Q: What does DFT (r2SCAN) give for Ti₈AlGe₂ (space group C2/m)?
A: The closest Ti–Ge contact distance is 2.63 Å, the nearest-neighbour spacing d(Ti–Ti) is 2.69 Å and the closest Ti–Al contact distance is 2.73 Å.

Q: What does r2SCAN+rVV10 give for Sr₆Rh₂NI₃ (space group C2/m)?
A: The closest Sr–N contact distance is 2.67 Å, the closest Sr–Rh contact distance is 2.93 Å and the closest Sr–I contact distance is 3.41 Å.

Task: estimate the DFT (r2SCAN) result for Y9AlGe3S21 (space group R3).
Answer: closest Ge–S contact distance 2.20 Å, closest Al–S contact distance 2.39 Å and closest Y–S contact distance 2.64 Å

Task: estimate the DFT (r2SCAN) result for Ti2MnCu (space group P4/mmm).
Answer: closest Ti–Mn contact distance 2.55 Å and closest Ti–Cu contact distance 2.66 Å

Q: What does r2SCAN+U give for Ti6VO12 (space group P-1)?
A: The closest Ti–O contact distance is 1.89 Å and the closest V–O contact distance is 1.95 Å.

Q: What does r2SCAN+rVV10 give for Cu₂UI₈ (space group C2/m)?
A: The closest Cu–I contact distance is 2.54 Å and the closest U–I contact distance is 2.99 Å.

Q: What does DFT (r2SCAN) give for TaOs₃Be₈ (space group P3m1)?
A: The nearest-neighbour spacing d(Be–Be) is 2.13 Å, the closest Os–Be contact distance is 2.47 Å and the closest Ta–Be contact distance is 2.58 Å.

Task: estimate the r2SCAN+rVV10 result for Cs₃Au₂I₇ (space group I4/mmm).
Answer: closest Au–I contact distance 2.86 Å and closest Cs–I contact distance 3.81 Å